TlSnBi (P3m1) by DFT (LDA) => ΔHf 0.0 eV/atom
RbKAuP (Ama2) by DFT-r2SCAN => ΔHf -0.6 eV/atom